{"compound": "wurtzite gallium nitride", "space_group": "P6_3mc", "system": "Pt(Ga) center, charge 0, spin 3/2, about C3v symmetry, nucleus: Ga with 4 N at 1.94 to 1.95 Å, 6.38 Å from the atom with the most spin, mean of 6 alike", "method": "HSE06", "⁶⁹Ga nuclear quadrupole coupling eQV_zz/h [MHz]": 2.76, "electric field gradient asymmetry parameter": 0.24, "integrated spin magnetization in the atom's Voronoi volume [electrons]": 0.001, "l = 1 component of the spin population in the atom's PAW sphere [electrons]": 0.001}
{"compound": "gas-phase dissociative ionization e⁻ + AlMeI → AlI + CH3⁺ + 2 e⁻", "method": "PBE0-D3(BJ)//ωB97X-D3(BJ)", "remark": "not checked against measurements", "0 K thermochemical limit for the reaction [eV]": 11.62}
{"compound": "the reaction Ti(N(CH3)2)2Cl2* + AlCl2* → Ti(N(CH3)2)2Cl* + AlCl3* on Al-terminated γ-TiAl(110)", "method": "rev-vdW-DF2", "remark": "this method missed its lab check", "activation barrier from reactants adsorbed at infinite separation [eV]": 0.46}
{"compound": "beta-gallium oxide", "space_group": "C2/m", "system": "Li(Ga) center, tetrahedral Ga site, charge -2, no free-carrier scattering, 1e20 defects/cm³", "method": "r2SCAN + T-matrix and Boltzmann transport", "remark": "this method missed its lab check on dopants that give free carriers; the change in the bonds probably reaches beyond the atoms calculated", "⟨τph-def⁻¹⟩ at 1.5 THz (mass difference only) [ns⁻¹]": 0.29, "⟨τph-def⁻¹⟩ at 2 THz (mass difference only) [ns⁻¹]": 1.0, "⟨τph-def⁻¹⟩ at 3 THz (mass difference only) [ns⁻¹]": 4.3, "⟨τph-def⁻¹⟩ at 4 THz (mass difference only) [ns⁻¹]": 17, "⟨τph-def⁻¹⟩ at 6 THz (mass difference only) [ns⁻¹]": 46}